PET-OMat-S (machine-learned potential) predicts that rhombohedral Mg₂Hg₂ZnS₅ (#160) (remark: without LO-TO splitting) has an ω_max(Γ) of 372 1/cm.
LDA predicts that a two-dimensional crystal of GeBiSbTe₄ (remark: doubtful) has an electron affinity of 5.1 eV.